C<sub>18</sub>H<sub>6</sub>F<sub>10</sub> (P-1)
functional: r2SCAN+rVV10
hole effective mass along a direction 10° from [1−10]: 0.49 mₑ
effective mass of holes at 9° to the c-axis: 5.5 mₑ

SrCaPI (R3m)
functional: r2SCAN+rVV10
basal-plane hole effective mass: 2.2 mₑ
m*<sub>h</sub>,∥c: 3.2 mₑ

BeInVF6 (P1)
functional: r2SCAN+U+rVV10
hole effective mass at 20° from the normal to the bc plane: 3.7 mₑ
hole effective mass along a direction 9° from [01−1]: 10 mₑ
hole effective mass along a direction 10° from [111]: 13 mₑ

CoTiV4O12 (C2)
functional: r2SCAN+U
hole eff. mass (b direction): 4.7 mₑ
hole effective mass m<sub>h</sub>* at 5° from [100]: 15 mₑ
effective mass of holes at 5° to the ab-plane normal: 27 mₑ

K<sub>5</sub>PaSe<sub>5</sub> (C2/m)
functional: r2SCAN+rVV10
hole eff. mass (b direction): 2.6 mₑ
effective mass of holes at 26° to the ab-plane normal: 8.7 mₑ
effective mass of holes in the [10−1] direction: 13 mₑ

Li<sub>2</sub>InVF<sub>6</sub> (P1)
functional: r2SCAN+U
hole effective mass along a direction 6° from [1−10]: 5.2 mₑ
hole effective mass along a direction 9° from [111]: 8.8 mₑ
effective mass of holes at 13° to the ab-plane normal: 15 mₑ

Rb<sub>2</sub>AgSnBr<sub>5</sub> (Cmc2<sub>1</sub>)
functional: r2SCAN+rVV10
hole eff. mass (b direction): 0.93 mₑ
m<sub>h</sub>* (∥ a): 1.4 mₑ
m*<sub>h</sub>,∥c: 2.9 mₑ

Cu2CdSnS4 (Pmn21)
functional: DFT-r2SCAN
m<sub>h</sub>* (∥ a): 0.95 mₑ
hole eff. mass (b direction): 1.4 mₑ
m*<sub>h</sub>,∥c: 1.8 mₑ

Ba<sub>3</sub>CeNi<sub>2</sub>O<sub>8</sub> (P-3m1)
functional: r2SCAN+U
basal-plane hole effective mass: 6.7 mₑ
m*<sub>h</sub>,∥c: 6.2 mₑ

BiCo<sub>2</sub>F<sub>9</sub> (C2)
functional: r2SCAN+U
hole eff. mass (b direction): 3.5 mₑ
hole effective mass along a direction 9° from [101]: 3.6 mₑ
hole effective mass along a direction 17° from [10−1]: 5.1 mₑ

Cs<sub>3</sub>MgF<sub>5</sub> (I4/mcm)
functional: DFT-r2SCAN
basal-plane hole effective mass: 1.9 mₑ

Se4Tl4U (C2/m)
functional: r2SCAN+rVV10
hole eff. mass (b direction): 1.0 mₑ
hole effective mass m<sub>h</sub>* at 3° from [100]: 31 mₑ

silica (P2<sub>1</sub>2<sub>1</sub>2<sub>1</sub>)
functional: DFT-r2SCAN
hole eff. mass (b direction): 2.4 mₑ
m*<sub>h</sub>,∥c: 11 mₑ
m<sub>h</sub>* (∥ a): 25 mₑ

CaScPuO<sub>6</sub> (P-31c)
functional: DFT-r2SCAN
basal-plane hole effective mass: 6.3 mₑ
m*<sub>h</sub>,∥c: 2.2 mₑ

Rb3Y3PuS8 (R-3m)
functional: r2SCAN+rVV10
basal-plane hole effective mass: 1.5 mₑ
m*<sub>h</sub>,∥c: 11 mₑ

Tl<sub>2</sub>OsF<sub>6</sub> (P-3m1)
functional: DFT-r2SCAN
m*<sub>h</sub>,∥c: 7.5 mₑ